Computed values

CH6MnN10 (space group P2_1/c) was studied in r2SCAN+rVV10, where its n(Mn 3d) per atom summed over filled states equals 5.2, its centre of gravity of the occupied Mn 3d states with respect to the top of the valence band equals -2.07 eV, its n(C 2p) per atom summed over filled states equals 3.1, its centre of gravity of the occupied C 2p states with respect to the top of the valence band equals -6.28 eV, its n(N 2p) per atom summed over filled states equals 3.3 and its centre of gravity of the occupied N 2p states with respect to the top of the valence band equals -5.86 eV. Ni4Pt3 (space group R3) was studied in r2SCAN, where its n(Ni 3d) per atom summed over filled states equals 8.7, its normalized first moment of the occupied Ni 3d projected density of states about E_F equals -2.15 eV, its n(Pt 5d) per atom summed over filled states equals 9.0 and its normalized first moment of the occupied Pt 5d projected density of states about E_F equals -3.86 eV. CaMgPtSn (space group Cmc2_1) was studied in r2SCAN, where its n(Pt 5d) per atom summed over filled states equals 9.3, its normalized first moment of the occupied Pt 5d projected density of states about E_F equals -3.47 eV, its n(Sn 5s) per atom summed over filled states equals 1.6, its normalized first moment of the occupied Sn 5s projected density of states about E_F equals -7.74 eV, its n(Sn 5p) per atom summed over filled states equals 3.7 and its normalized first moment of the occupied Sn 5p projected density of states about E_F equals -2.80 eV. C12H16Br2N4NiO4 (space group P21/c) was studied in r2SCAN+rVV10, where its n(N 2p) per atom summed over filled states equals 3.8, its centre of gravity of the occupied N 2p states with respect to the top of the valence band equals -5.71 eV, its n(H 1s) per atom summed over filled states equals 0.5, its centre of gravity of the occupied H 1s states with respect to the top of the valence band equals -7.01 eV, its n(Ni 3d) per atom summed over filled states equals 8.2 and its centre of gravity of the occupied Ni 3d states with respect to the top of the valence band equals -1.49 eV. Within r2SCAN, Sr3Al3N5 (space group P-1) is found to have a n(Al 3p) per atom summed over filled states of 0.9, a centre of gravity of the occupied Al 3p states with respect to the top of the valence band of -2.76 eV, a n(N 2p) per atom summed over filled states of 4.7 and a centre of gravity of the occupied N 2p states with respect to the top of the valence band of -1.80 eV. Within r2SCAN, Hf2GaN (space group R3m) is found to have a n(N 2p) per atom summed over filled states of 4.0 and a normalized first moment of the occupied N 2p projected density of states about E_F of -5.76 eV. C9H8BrN3O (space group P-1) was studied in r2SCAN+rVV10, where its n(C 2p) per atom summed over filled states equals 2.8, its centre of gravity of the occupied C 2p states with respect to the top of the valence band equals -4.59 eV, its n(H 1s) per atom summed over filled states equals 0.7, its centre of gravity of the occupied H 1s states with respect to the top of the valence band equals -5.21 eV, its n(O 2p) per atom summed over filled states equals 4.6 and its centre of gravity of the occupied O 2p states with respect to the top of the valence band equals -2.90 eV. Within r2SCAN, La2Y3Ag3 (space group Immm) is found to have a n(La 5d) per atom summed over filled states of 2.5, a normalized first moment of the occupied La 5d projected density of states about E_F of -1.03 eV, a n(La 4f) per atom summed over filled states of 0.1, a normalized first moment of the occupied La 4f projected density of states about E_F of -0.69 eV, a n(Y 4d) per atom summed over filled states of 2.0 and a normalized first moment of the occupied Y 4d projected density of states about E_F of -1.67 eV. Within r2SCAN+rVV10, LaSCl (space group P4/nmm) is found to have a n(La 5d) per atom summed over filled states of 1.6, a n(La 4f) per atom summed over filled states of 0.2, a centre of gravity of the occupied La 4f states with respect to the top of the valence band of -1.33 eV, a n(S 3p) per atom summed over filled states of 4.7, a centre of gravity of the occupied S 3p states with respect to the top of the valence band of -1.42 eV and a n(Cl 3p) per atom summed over filled states of 5.5. Within r2SCAN+U, ZnTiV(PO4)3 (space group Cc) is found to have a n(Zn 3d) per atom summed over filled states of 10, a centre of gravity of the occupied Zn 3d states with respect to the top of the valence band of -6.37 eV, a n(Ti 3d) per atom summed over filled states of 1.9, a centre of gravity of the occupied Ti 3d states with respect to the top of the valence band of -5.91 eV, a n(V 3d) per atom summed over filled states of 3.1 and a centre of gravity of the occupied V 3d states with respect to the top of the valence band of -2.52 eV. Within r2SCAN, YRh2Zn3 (space group Cmcm) is found to have a n(Y 4d) per atom summed over filled states of 2.2, a normalized first moment of the occupied Y 4d projected density of states about E_F of -2.51 eV, a n(Rh 4d) per atom summed over filled states of 8.7, a normalized first moment of the occupied Rh 4d projected density of states about E_F of -2.40 eV, a n(Zn 3d) per atom summed over filled states of 10 and a normalized first moment of the occupied Zn 3d projected density of states about E_F of -7.31 eV. Within r2SCAN, V3WCr4 (space group P4/mmm) is found to have a n(V 3d) per atom summed over filled states of 3.9, a normalized first moment of the occupied V 3d projected density of states about E_F of -1.56 eV, a n(W 5d) per atom summed over filled states of 4.9, a normalized first moment of the occupied W 5d projected density of states about E_F of -2.81 eV, a n(Cr 3d) per atom summed over filled states of 5.2 and a normalized first moment of the occupied Cr 3d projected density of states about E_F of -1.68 eV. KAgTeI6 (space group P312) was studied in r2SCAN+rVV10, where its n(Te 5p) per atom summed over filled states equals 3.2, its n(I 5p) per atom summed over filled states equals 5.3 and its centre of gravity of the occupied I 5p states with respect to the top of the valence band equals -1.72 eV. Within r2SCAN+rVV10, Am2(C2O4)3·6H2O (space group P-1) is found to have a n(C 2p) per atom summed over filled states of 1.5, a centre of gravity of the occupied C 2p states with respect to the top of the valence band of -7.03 eV, a n(O 2p) per atom summed over filled states of 4.7 and a centre of gravity of the occupied O 2p states with respect to the top of the valence band of -5.04 eV. Within r2SCAN+rVV10, Cs7NbIn3As5 (space group P-1) is found to have a n(Cs 5p) per atom summed over filled states of 5.9, a centre of gravity of the occupied Cs 5p states with respect to the top of the valence band of -9.71 eV, a n(Nb 4d) per atom summed over filled states of 4.2, a n(In 5s) per atom summed over filled states of 1.5, a centre of gravity of the occupied In 5s states with respect to the top of the valence band of -4.03 eV and a n(In 5p) per atom summed over filled states of 1.9. Rb3La2InO6 (space group C2/m) was studied in r2SCAN, where its n(Rb 4p) per atom summed over filled states equals 5.9, its centre of gravity of the occupied Rb 4p states with respect to the top of the valence band equals -10.08 eV, its n(La 5d) per atom summed over filled states equals 1.2, its centre of gravity of the occupied La 5d states with respect to the top of the valence band equals -1.58 eV, its n(La 4f) per atom summed over filled states equals 0.2 and its centre of gravity of the occupied La 4f states with respect to the top of the valence band equals -0.64 eV. Within r2SCAN, ordered Sr0.5Ca0.5Ga0.5Al0.5 (space group Amm2) is found to have a n(Ga 4s) per atom summed over filled states of 1.4, a normalized first moment of the occupied Ga 4s projected density of states about E_F of -5.97 eV, a n(Ga 4p) per atom summed over filled states of 3.0, a normalized first moment of the occupied Ga 4p projected density of states about E_F of -1.48 eV, a n(Al 3p) per atom summed over filled states of 2.8 and a normalized first moment of the occupied Al 3p projected density of states about E_F of -1.52 eV. LaSeS (space group I4/mmm) was studied in r2SCAN, where its n(La 5d) per atom summed over filled states equals 1.7, its n(La 4f) per atom summed over filled states equals 0.2, its normalized first moment of the occupied La 4f projected density of states about E_F equals -2.66 eV, its n(Se 4p) per atom summed over filled states equals 4.2, its normalized first moment of the occupied Se 4p projected density of states about E_F equals -3.57 eV and its n(S 3p) per atom summed over filled states equals 4.6. Within r2SCAN, ScAg2Au8 (space group C2/m) is found to have a n(Sc 3d) per atom summed over filled states of 1.9, a normalized first moment of the occupied Sc 3d projected density of states about E_F of -3.05 eV, a n(Ag 4d) per atom summed over filled states of 9.9, a normalized first moment of the occupied Ag 4d projected density of states about E_F of -4.57 eV, a n(Au 5d) per atom summed over filled states of 9.7 and a normalized first moment of the occupied Au 5d projected density of states about E_F of -4.54 eV. Within r2SCAN+rVV10, CuMo6Te6 (space group C2/m) is found to have a n(Cu 3d) per atom summed over filled states of 9.8, a normalized first moment of the occupied Cu 3d projected density of states about E_F of -2.25 eV, a n(Mo 4d) per atom summed over filled states of 5.2, a normalized first moment of the occupied Mo 4d projected density of states about E_F of -2.45 eV, a n(Te 5s) per atom summed over filled states of 1.8 and a normalized first moment of the occupied Te 5s projected density of states about E_F of -11.29 eV. La2CoCrO6 (space group P21/c) was studied in r2SCAN+U, where its n(Cr 3d) per atom summed over filled states equals 4.1, its centre of gravity of the occupied Cr 3d states with respect to the top of the valence band equals -2.40 eV, its n(O 2p) per atom summed over filled states equals 4.9 and its centre of gravity of the occupied O 2p states with respect to the top of the valence band equals -3.16 eV. Within r2SCAN, Y3TaO7 (space group P1) is found to have a n(Y 4d) per atom summed over filled states of 1.2, a centre of gravity of the occupied Y 4d states with respect to the top of the valence band of -2.40 eV, a n(Ta 5d) per atom summed over filled states of 2.3, a centre of gravity of the occupied Ta 5d states with respect to the top of the valence band of -3.89 eV, a n(O 2p) per atom summed over filled states of 4.9 and a centre of gravity of the occupied O 2p states with respect to the top of the valence band of -2.07 eV. Within r2SCAN+rVV10, C5H7N3O2 (space group P2_1/c) is found to have a n(C 2p) per atom summed over filled states of 2.7, a centre of gravity of the occupied C 2p states with respect to the top of the valence band of -4.72 eV, a n(H 1s) per atom summed over filled states of 0.7, a centre of gravity of the occupied H 1s states with respect to the top of the valence band of -5.01 eV, a n(O 2p) per atom summed over filled states of 4.4 and a centre of gravity of the occupied O 2p states with respect to the top of the valence band of -3.25 eV. Rb2TeO3 (space group C2/m) was studied in r2SCAN, where its n(Rb 4p) per atom summed over filled states equals 6.0, its centre of gravity of the occupied Rb 4p states with respect to the top of the valence band equals -9.14 eV, its n(Te 5s) per atom summed over filled states equals 1.2, its centre of gravity of the occupied Te 5s states with respect to the top of the valence band equals -7.82 eV, its n(Te 5p) per atom summed over filled states equals 2.1 and its centre of gravity of the occupied Te 5p states with respect to the top of the valence band equals -3.39 eV. SrBi3 (space group C2/m) was studied in r2SCAN+rVV10, where its n(Bi 6s) per atom summed over filled states equals 1.9, its normalized first moment of the occupied Bi 6s projected density of states about E_F equals -10.81 eV, its n(Bi 6p) per atom summed over filled states equals 3.5 and its normalized first moment of the occupied Bi 6p projected density of states about E_F equals -2.43 eV. Within r2SCAN+U, Tl4CdPu3O12 (space group Im-3m) is found to have a n(Tl 6s) per atom summed over filled states of 1.8, a centre of gravity of the occupied Tl 6s states with respect to the top of the valence band of -2.76 eV, a n(Tl 6p) per atom summed over filled states of 0.5, a centre of gravity of the occupied Tl 6p states with respect to the top of the valence band of -3.15 eV, a n(Cd 4d) per atom summed over filled states of 9.9 and a centre of gravity of the occupied Cd 4d states with respect to the top of the valence band of -7.63 eV. Cu4GaGe (space group Cmcm) was studied in r2SCAN, where its n(Ge 4s) per atom summed over filled states equals 1.6, its normalized first moment of the occupied Ge 4s projected density of states about E_F equals -8.97 eV, its n(Ge 4p) per atom summed over filled states equals 3.3 and its normalized first moment of the occupied Ge 4p projected density of states about E_F equals -4.11 eV. Within r2SCAN+rVV10, Ca2SnP (space group Cmcm) is found to have a n(Sn 5s) per atom summed over filled states of 1.7, a normalized first moment of the occupied Sn 5s projected density of states about E_F of -6.87 eV, a n(Sn 5p) per atom summed over filled states of 3.0, a normalized first moment of the occupied Sn 5p projected density of states about E_F of -1.74 eV, a n(P 3p) per atom summed over filled states of 4.9 and a normalized first moment of the occupied P 3p projected density of states about E_F of -1.46 eV. Within r2SCAN+rVV10, La8GeSb3Te4 (space group R-3m) is found to have a n(La 5d) per atom summed over filled states of 2.0, a n(La 4f) per atom summed over filled states of 0.2, a normalized first moment of the occupied La 4f projected density of states about E_F of -2.00 eV, a n(Ge 4s) per atom summed over filled states of 1.4, a normalized first moment of the occupied Ge 4s projected density of states about E_F of -7.72 eV and a n(Ge 4p) per atom summed over filled states of 3.1. MnPdPtGa (space group I-4m2) was studied in r2SCAN, where its n(Ga 4s) per atom summed over filled states equals 1.2, its normalized first moment of the occupied Ga 4s projected density of states about E_F equals -7.53 eV, its n(Ga 4p) per atom summed over filled states equals 2.5 and its normalized first moment of the occupied Ga 4p projected density of states about E_F equals -4.24 eV. Hf2CrIn (space group P4/mmm) was studied in r2SCAN, where its n(In 5p) per atom summed over filled states equals 2.4 and its normalized first moment of the occupied In 5p projected density of states about E_F equals -2.94 eV. La2GdMg3Pt2Au (space group Amm2) was studied in r2SCAN, where its n(La 5d) per atom summed over filled states equals 2.5, its normalized first moment of the occupied La 5d projected density of states about E_F equals -2.25 eV, its n(La 4f) per atom summed over filled states equals 0.2, its normalized first moment of the occupied La 4f projected density of states about E_F equals -1.96 eV, its n(Gd 5d) per atom summed over filled states equals 2.3 and its normalized first moment of the occupied Gd 5d projected density of states about E_F equals -2.28 eV.